AlN(10-10) surface with each top-layer Al capped by one NH2 and each top-layer N by one H, band of the symmetric N-H stretch of NH2 bonded to Al and Hf (one mode per cell) at the reacting site before the step N-H* + N-Hf(NH2)3* → (N)2Hf(NH2)2* + NH3 (earlier: HfCl4 binds at N-H and loses Cl as HCl, then NH3 replaces the grafted group's Cl with NH2, releasing HCl (three times)), 0.9 nm² cell
functional: PBEsol
remark: not checked against measurements; another conformer than in r2SCAN+rVV10
I_IR per cell (E ⊥ surface): 2.1 km/mol